Computed values

* Cu2GeS3 in Imm2, point defect Sn_{Ge}, 1 in 5: DFT (LDA) N(E) within ~0.4 eV of EF 0.119 states/eV per atom
* Ti3InS6 in P-3m1, point defect Cl_{S} (site 1 of 3), 1 in 24: r2SCAN+rVV10 N(E) within ~0.4 eV of EF 0.434 states/eV per atom
* CuAl4 in I4/mmm, neutral Al-on-Cu antisite, 25-atom cell: r2SCAN+rVV10 (remark: doubtful: the k-mesh, or the interpolation on it, may be too coarse) N(E) within ~0.4 eV of EF 0.315 states/eV per atom
* GdIrIn in P31m, point defect Rh_{Ir} (next to 6 Gd and 3 In), 1 in 9: DFT-PBEsol N(E) within ~0.4 eV of EF 0.701 states/eV per atom, degree of spin polarisation around EF -3.98 %, net μ_spin per cell 63.55 μ_B, highest spin magnetic moment among all atomic sites 6.988 μ_B
* MgLa2Ni4Ge3 in P-4m2, neutral La vacancy, 30-atom cell: DFT (r2SCAN) N(E) within ~0.4 eV of EF 0.677 states/eV per atom
* AgTlO2 in R-3m: DFT (LDA) N(E) within ~0.4 eV of EF 0.298 states/eV per atom
* MgYPd in P-62m, point defect Cd_{Mg}, 1 in 9: hybrid DFT (HSE06) N(E) within ~0.4 eV of EF 0.623 states/eV per atom
* ordered Hf0.5Ti1.5Al in P-3m1, point defect Ga_{Al}, 1 in 12: hybrid DFT (HSE06) N(E) within ~0.4 eV of EF 0.702 states/eV per atom
* LaIrSiP in P4/nmm, point defect Co_{Ir}, 1 in 8: DFT (r2SCAN) N(E) within ~0.4 eV of EF 0.344 states/eV per atom
* Cs2Lu2Bi2S in I4/mmm: r2SCAN+SOC N(E) within ~0.4 eV of EF 0.193 states/eV per atom
* YMn2Ga2C in P4/mmm, neutral Mn vacancy, 24-atom cell: DFT (r2SCAN) N(E) within ~0.4 eV of EF 0.472 states/eV per atom, degree of spin polarisation around EF 9.86 %, net μ_spin per cell 17.46 μ_B, highest spin magnetic moment among all atomic sites 2.985 μ_B
* HfZr6N7 in I4/mmm: DFT (LDA) N(E) within ~0.4 eV of EF 0.324 states/eV per atom